Calculated properties

[r²SCAN] MoSi₂ (space group I4/mmm, no. 139), unsupported (101) film with a thickness of 0.59 nm, made, atomic layers: 6, termination: Si on Mo (both surfaces), as-cut outer layer spacing: 0.99 Å, adsorbate: N (ordered, top surface), coverage: 7.4 atoms/nm² (remark: partly reconstructed from the ideal cut; magnetic here, unlike the bulk, perhaps spuriously): perpendicular offset Δz of N above the highest-lying atom of the film = 0.38 Å, shortest N–Si adsorbate–substrate distance = 1.78 Å, shortest N–Mo adsorbate–substrate distance = 2.08 Å